{"compound": "rhombohedral VCr₃Te₆", "space_group": "R3̄", "method": "revPBE", "remark": "doubtful: it includes the strain energy of another functional's geometry", "energy of mixing from V2Te3 and Cr2Te3 in the R-3 structure [meV/atom]": -19.01}